{"compound": "Zr5Al", "space_group": "Cm", "method": "r2SCAN", "resistivity–mean free path product along the worst axis [×10⁻¹⁶ Ω m²]": 40.8}